Simulation summary

Q: What does r2SCAN give for Ni interstitial in a-Si2N2O (charge +2, Fermi level at mid-gap, mean over cells' lowest sites) (remark: not checked against measurements; a learned potential made the glass; the guest binds to a flaw of the glass in some cells)?
A: The solution energy (against bulk Ni) is 3.64 eV and the solution energy (against a free Ni atom) is -0.95 eV.

Task: estimate the PBEsol on r²SCAN geometries result for an interstitial Ti atom in N5 Ta4 [I4/m, no. 87] (remark: not checked against measurements).
Answer: solution energy (against bulk Ti) -1.47 eV

Q: What does PBEsol on r²SCAN geometries give for Al on Ta's site in Ta4N3 [I4/mmm] (vacancy-ordered rock-salt structure, the lowest of the inequivalent sites) (remark: not checked against measurements)?
A: The solution energy (against bulk Al and bulk Ta) is 0.97 eV.

Q: What does PBEsol on r²SCAN geometries give for Ni interstitial in a-Nb2O5 (charge +3, Fermi level at mid-gap, mean over cells' lowest sites) (remark: not checked against measurements; a learned potential made the glass)?
A: The solution energy (against bulk Ni) is -0.30 eV and the solution energy (against a free Ni atom) is -5.76 eV.